DFT results

cubic trinickel silicide (No. 221), Ar$_\text{i}$, alternative low-energy site, Ar kicks out a host Si atom and occupies its site, coordinated by 10 Ni and 2 Si, 0.53 Å from the nearest ideal Si position, with host Si displaced off-lattice; r2SCAN (remark: not checked against measurements; the lowest interstitial has a host atom off its site, which may take a high barrier to reach; the small cell strains the interstitial, raising its energy); relative energy (above r2SCAN's most stable site, which has Ar next to 11 Ni and 1 Si, one Si atom moved from its own site to a site of Ni, host Ni displaced off the lattice sites; without zero-point energy): 0.07 eV
trigonal diniobium nitride (No. 162), Cl$_\text{i}$, alternative low-energy Cl site with 6 Nb + 1 N neighbours, host N atoms pushed off their lattice sites, 2.07 Å from the closest ideal Nb site; RPBE on rescaled r²SCAN geometries (remark: not checked against measurements; the lowest interstitial has a host atom off its site, which may take a high barrier to reach); relative energy (above r2SCAN's most stable site, which has Cl next to 6 Nb and 1 N, host N displaced off the lattice sites; without zero-point energy): 0.06 eV